We ran optB88-vdW on rev-vdW-DF2 geometries on an ordered monolayer of the phosphonic acid C12H11O3P (R-PO(OH)2 → RPO3H* + ½ H2, R = biphenyl-4-yl) on unmodified nickel (111) (4.81 molecules/nm², 2 per cell) (remark: not checked against measurements; noisy by about 0.05 eV) and found that its φ (uncoated substrate) is 5.39 eV.